Simulation summary

Task: estimate the HSE result for Te7Se2 [P2/c].
Answer: computed minimum direct band gap 1.32 eV

Q: What does Boltzmann equation in the hybrid HSE06 give for trigonal KZnGa₃P₄ [P3m1, #156] (remark: k-mesh untested)?
A: The lattice thermal conductivity anisotropy ratio κ_max/κ_min at room temperature (BTE, HSE06) is 6.80, the lattice contribution to the thermal conductivity at room temperature, minimized over direction (Boltzmann equation, HSE06 hybrid functional) is 1.43 W/mK and the κl,avg (HSE06, T = 300 K) is 7 W/mK.

Task: estimate the HSE result for triclinic Mg₂Zn₅Al₂O₁₄H₁₄Br₄Cl₂F₄ [P-1, #2].
Answer: computed minimum direct band gap 3.11 eV and computed band-gap energy (incl. SOC) 2.94 eV

Task: estimate the r²SCAN+rVV10 result for rhombohedral GaSnBi [R3m, #160].
Answer: formation energy 0.12 eV per atom

Q: What does the Bethe-Salpeter equation (on r²SCAN's bands, from G0W0's gap) give for monoclinic SiO(SeO₃) [C2/m, #12]?
A: The computed optical gap (first bright exciton, based on the G₀W₀ band gap) is 5.20 eV.

Q: What does r²SCAN give for MnTiN2 [I-42d]?
A: The V/N is 12.0 A^3/atom.

As measured, BN (hexagonal, P63/mmc) has a band gap of 6.4 eV (approximate).
Q: What does HSEsol give for tetragonal BN (boron nitride) [P4₂/mcm, #132]?
A: The computed bandgap energy is 3.34 eV.

Q: What does r²SCAN give for orthorhombic AgInS₂ (AIS) [Pna2₁, #33]?
A: The formation energy is -0.57 eV per atom.

Q: What does r²SCAN+rVV10 give for tetragonal W₂Ga₄Ge [P4/mbm, #127]?
A: The density is 10.76 g/cm3, the E_hull (compound itself excluded from the hull) is 194 meV per atom, the atomisation energy per atom is 4.57 eV per atom and the DOS at EF is 0.38 per eV per atom.

Q: What does r²SCAN give for trigonal Na₃GaVO₄ [P3m1, #156]?
A: The density is 3.87 g/cm3, the E_hull (compound itself excluded from the hull) is 157 meV per atom, the atomisation energy per atom is 4.38 eV per atom and the DOS at EF is 0.17 per eV per atom.

Q: What does HSE give for triclinic KMo₂O₄ [P1, #1]?
A: The magnetic moment per atom is 0.00 μB/atom.

Task: estimate the r²SCAN+rVV10 result for trigonal Hf₃Mo₄S₁₄ [P312, #149].
Answer: V/N 20.8 A^3/atom

Q: What does Boltzmann equation in the hybrid HSE06 give for orthorhombic Y₂Cu₂O₅ [Pmmn, #59] (temperature: 300) (remark: without scattering by spins)?
A: The average lattice thermal conductivity at room temperature from the Boltzmann transport equation (HSE06) is 5.85 W/mK, the lattice contribution to the thermal conductivity at room temperature, minimized over direction (Boltzmann equation, HSE06 hybrid functional) is 4.58 W/mK and the lattice thermal conductivity anisotropy ratio κ_max/κ_min at room temperature (BTE, HSE06) is 1.55.

Task: estimate the r²SCAN+U result for monoclinic Cu₂Ta₃NbO₁₁ [Cc, #9].
Answer: density 7.44 g/cm3 and E_hull (compound itself excluded from the hull) 27 meV per atom

Q: What does r²SCAN+D4 give for the (001) surface of PNS [P212121]?
A: The valence band maximum below the vacuum level is 6.96 eV.

Q: What does a calculation of effective masses (r²SCAN on HSE06's structure, without spin-orbit coupling) give for thortveitite-type indium disilicate?
A: The energy separation between the highest and second-highest valence bands at the VBM k-point is 0.40 eV.